First-principles data

trigonal PdSb2O6 (space group P-31m) / r2SCAN meta-GGA / calculated band gap 1.86 eV